First-principles data

LiPd2Sn (space group Fm-3m), (110) surface, 8.9 Å film; r2SCAN; E$_{surf}$: 0.96 J m⁻²
(1 0 0)-oriented tetragonal Au$_{3}$Pd surface (space group I4/mmm), t$_{film}$ = 4.1 Å; r2SCAN (remark: doubtful: it includes the strain energy of another functional's geometry); E$_{surf}$: 1.22 J m⁻²
(10$\bar{1}$0)-oriented trigonal CuAl$_{2}$ surface (space group P$\bar{3}$m1), t$_{film}$ = 7.4 Å; EAM (force field); E$_{surf}$: 1.28 J m⁻²
(11$\bar{2}$0)-oriented rhombohedral InBP$_{2}$ surface (space group R3m), t$_{film}$ = 3.6 Å; optB86b-vdW (remark: doubtful: it includes the strain energy of another functional's geometry); E$_{surf}$: 0.33 J m⁻²
Cu2NiSn (space group Cmcm), (001) surface, 6.5 Å film; PBE; E$_{surf}$: 1.01 J m⁻²
TaSi3C4 (space group P3m1), (11-20) surface, 4.7 Å film; PBEsol; E$_{surf}$: 2.46 J m⁻²
(1 0 0)-oriented tetragonal Cu$_{2}$SrAs$_{2}$ surface (space group I4/mmm), t$_{film}$ = 8.3 Å; PBEsol; E$_{surf}$: 0.88 J m⁻²
(1 0 0)-oriented monoclinic Pd$_{2}$GeSi surface (space group P2$_{1}$), t$_{film}$ = 4.9 Å; PET-MAD-S 1.6 (machine-learned potential); E$_{surf}$: 0.72 J m⁻²
(0 0 1)-oriented cubic SnHf surface (space group P2$_{1}$3), t$_{film}$ = 11.2 Å; PBE (remark: doubtful: it includes the strain energy of another functional's geometry); E$_{surf}$: 1.15 J m⁻²
(1 1 0)-oriented tetragonal NiRuSi$_{2}$ surface (space group P4/mmm), t$_{film}$ = 8.2 Å; RPBE (remark: doubtful: it includes the strain energy of another functional's geometry); E$_{surf}$: 0.89 J m⁻²
(11$\bar{2}$0)-oriented rhombohedral Pt$_{2}$Ti$_{2}$GeSi surface (space group R3m), t$_{film}$ = 6.2 Å; PET-OMat-S (machine-learned potential); E$_{surf}$: 1.89 J m⁻²
tetrataenite (FeNi), (1 1 0) surface plane, t$_{film}$ = 8.7 Å; RPBE (remark: doubtful: it includes the strain energy of another functional's geometry); E$_{surf}$: 2.04 J m⁻²
(1 0 1)-oriented tetragonal Mn$_{2}$LaSi$_{2}$ surface (space group I4/mmm), t$_{film}$ = 7.5 Å; PET-OMat-S (machine-learned potential); E$_{surf}$: 1.53 J m⁻²
TaNbAsP (space group Imm2), (010) surface, 3.4 Å film; PBEsol; E$_{surf}$: 2.12 J m⁻²
(11$\bar{2}$0)-oriented trigonal InScYN$_{3}$ surface (space group P3m1), t$_{film}$ = 8.4 Å; revPBE (remark: doubtful: it includes the strain energy of another functional's geometry); E$_{surf}$: 1.95 J m⁻²
thenardite (Na2SO4) (space group Fddd), (001) surface, 6.2 Å film; PBE; E$_{surf}$: 0.29 J m⁻²
(11$\bar{2}$0)-oriented trigonal Si$_{3}$CGe$_{2}$ surface (space group P3m1), t$_{film}$ = 9.1 Å; PBEsol (remark: doubtful: the reference from which the result counts may be unsound); E$_{surf}$: 0.61 J m⁻²
(0 0 1)-oriented monoclinic Cr$_{3}$Te$_{4}$ surface, t$_{film}$ = 18.4 Å; PET-OMat-S (machine-learned potential); E$_{surf}$: 0.77 J m⁻²
(11$\bar{2}$0)-oriented trigonal AlGa$_{2}$Sb$_{3}$ surface (space group P3m1), t$_{film}$ = 4.4 Å; PBE; E$_{surf}$: 0.39 J m⁻²
(0001)-oriented beta-tin nitride surface, t$_{film}$ = 6.9 Å; PBE; E$_{surf}$: 1.50 J m⁻²
(11$\bar{2}$0)-oriented rhombohedral GaInNAs surface (space group R3m), t$_{film}$ = 3.7 Å; PBE; E$_{surf}$: -0.05 J m⁻²
LiPd2Sb (space group Fm-3m), (110) surface, 4.5 Å film; PBE; E$_{surf}$: 0.64 J m⁻²
monoclinic scandium aluminate (ScAlO$_{3}$) (space group C2/m), (0 0 1) surface plane, t$_{film}$ = 19.2 Å; SevenNet-0 (machine-learned potential); E$_{surf}$: 0.89 J m⁻²
(11$\bar{2}$0)-oriented hexagonal TiSiC$_{2}$ surface (space group P6$_{3}$mc), t$_{film}$ = 8.1 Å; SevenNet-0 (machine-learned potential); E$_{surf}$: 2.29 J m⁻²
palladium (Pd), (1 1 0) surface plane, t$_{film}$ = 12.5 Å; PBE; E$_{surf}$: 1.64 J m⁻² [experiment: Pd (fcc, Fm-3m): mean surface energy 2.1 J/m²]
(11$\bar{2}$0)-oriented rhombohedral FeMgO$_{2}$ surface (space group R$\bar{3}$m), t$_{film}$ = 4.4 Å; PBEsol; E$_{surf}$: 1.76 J m⁻²
(0 0 1)-oriented modified-fluorite ruthenium dioxide surface, t$_{film}$ = 9.6 Å; RPBE (remark: doubtful: it includes the strain energy of another functional's geometry); E$_{surf}$: 1.28 J m⁻²
cubic indium monotelluride (InTe) (space group Fm$\bar{3}$m), (0 0 1) surface plane, t$_{film}$ = 15.7 Å; PET-OMat-S (machine-learned potential); E$_{surf}$: 0.15 J m⁻²
(1 1 0)-oriented orthorhombic NiIrGeSi surface (space group Pmm2), t$_{film}$ = 4.5 Å; r²SCAN+rVV10 (remark: doubtful: it includes the strain energy of another functional's geometry); E$_{surf}$: 1.36 J m⁻²
WGeSi (space group Fmm2), (010) surface, 7.0 Å film; r2SCAN (remark: doubtful: it includes the strain energy of another functional's geometry); E$_{surf}$: 2.05 J m⁻²
(0 1 0)-oriented orthorhombic ScBaGeSi surface (space group Amm2), t$_{film}$ = 6.4 Å; MACE-MPA-0 (machine-learned potential); E$_{surf}$: 0.92 J m⁻²
CuCrS2 (space group R3m), (11-20) surface, 6.9 Å film; PBE (remark: doubtful: it includes the strain energy of another functional's geometry); E$_{surf}$: 0.60 J m⁻²